Ag4Bi3SbO4S4 (space group I4mm)
functional: OFR2
remark: doubtful: it includes the strain energy of another functional's geometry
alloy formation enthalpy from the P4/nmm parent compounds AgBiOS and AgSbOS: -7.196 meV atom⁻¹